Computed values

When HgCuSeBr (Pmma, No. 51) is calculated with PBE, the magnetization M is 0.0 μ_B/atom. When Sn6V6Th (P6/mmm, No. 191) is calculated with r²SCAN+rVV10, the magnetization M is 0.0 μ_B/atom. When NpBi2O6Cl (P-3m1, No. 164) is calculated with r²SCAN+rVV10, the magnetization M is 0.0 μ_B/atom. When Zn2Li2O3 (C2, No. 5) is calculated with r²SCAN, the magnetization M is 0.0 μ_B/atom. We ran r²SCANh on Ca3Bi2 (P-3m1) and found that its magnetization M is 0.0 μ_B/atom. We ran PBE on GaLi3 (R-3m, No. 166) and found that its magnetization M is 0.0 μ_B/atom. When Li6AsTeI (Cmcm, No. 63) is calculated with r²SCAN+rVV10, the magnetization M is 0.0 μ_B/atom. We ran r²SCAN+U on CdNi2F7 (C2/c) and found that its magnetization M is 0.0 μ_B/atom. We ran PBE on Sc3B3C7 (Pm) and found that its magnetization M is 0.0 μ_B/atom. We ran r²SCAN on Fe2ZrH4 (I41/a, No. 88) and found that its magnetization M is 0.8 μ_B/atom. We ran r²SCAN on YPtCd2 (Cmcm) and found that its magnetization M is 0.0 μ_B/atom. We ran PBE on Y2CoZn (Fm-3m) and found that its magnetization M is 0.1 μ_B/atom. When Ta3Sb (Pm-3n) is calculated with PBE, the magnetization M is 0.0 μ_B/atom. When Ga3K2 (I4/mmm, No. 139) is calculated with r²SCAN, the magnetization M is 0.0 μ_B/atom. When AgK (Pm-3m, No. 221) is calculated with PBE, the magnetization M is 0.0 μ_B/atom. We ran r²SCAN on Ni2PtO4 (Cmmm) and found that its magnetization M is 0.0 μ_B/atom.